{"compound": "NaGdGa6", "space_group": "P4/mmm", "method": "MACE-MPA-0 (machine-learned potential)", "lowest q = 0 optical phonon frequency ν_opt (minus sign if imaginary) [cm^-1]": 35.09}